Simulation summary

At the PBEsol level, a titanium substitutional (Ti_Ir) in Ir (remark: this method missed its lab check) shows a formation energy change ΔE_form for a -1.5% hydrostatic change in cell volume of 6 meV, a formation energy change ΔE_form for a +1.5% hydrostatic change in cell volume of -11 meV, a change in defect formation energy at -2% biaxial strain in the (111) plane of 0 meV, a change in defect formation energy at +2% biaxial strain in the (111) plane of -34 meV, a formation energy relative to the unstrained crystal at -1% strain under [100] uniaxial stress of 0 meV and a formation energy relative to the unstrained crystal at +1% strain under [100] uniaxial stress of -5 meV.
At the HSE06 level, gallium replacing silicon (Ga_Si) in β-Si3N4 (P63/m, #176) (in its lowest form at each charge) (remark: not checked against measurements) shows a ΔE_form at ε_vol = -1.5% (hydrostatic), q = -1, EF at VBM of 162 meV, a ΔE_form at ε_vol = +1.5% (hydrostatic), q = -1, EF at VBM of -160 meV, a change in defect formation energy at -2% biaxial strain in the (001) plane for charge state -1, with the Fermi level at the VBM of 294 meV, a change in defect formation energy at +2% biaxial strain in the (001) plane for charge state -1, with the Fermi level at the VBM of -308 meV, a formation energy at -1% strain under [100] uniaxial stress relative to the unstrained crystal, charge state -1, energetically most favourable orientation, Fermi level at the valence band maximum of 19 meV and a formation energy at +1% strain under [100] uniaxial stress relative to the unstrained crystal, charge state -1, energetically most favourable orientation, Fermi level at the valence band maximum of -58 meV.
At the HSE06 level, the oxygen self-interstitial (O_i) in HfO2 (Pca21, #29) (in its lowest form at each charge) (remark: not checked against measurements) shows a change in defect formation energy at -1.5% volumetric strain under hydrostatic deformation, charge state 0 of 140 meV, a change in defect formation energy at +1.5% volumetric strain under hydrostatic deformation, charge state 0 of -140 meV, a ΔE_form (-2% biaxial strain, (001) plane, q = 0) of 87 meV, a ΔE_form (+2% biaxial strain, (001) plane, q = 0) of -90 meV, a ΔE^f (q = 0, σ ∥ [100], ε = -1%) of 20 meV and a ΔE^f (q = 0, σ ∥ [100], ε = +1%) of -21 meV.
According to PBEsol, yttrium replacing molybdenum (Y_Mo) in α-MoSi2 (I4/mmm, #139) (remark: not checked against measurements) has a formation energy change ΔE_form for a -1.5% hydrostatic change in cell volume of 275 meV, a formation energy change ΔE_form for a +1.5% hydrostatic change in cell volume of -273 meV, a change in defect formation energy at -2% biaxial strain in the (001) plane of 412 meV, a change in defect formation energy at +2% biaxial strain in the (001) plane of -490 meV, a formation energy relative to the unstrained crystal at -1% strain under [100] uniaxial stress of 68 meV and a formation energy relative to the unstrained crystal at +1% strain under [100] uniaxial stress of -98 meV.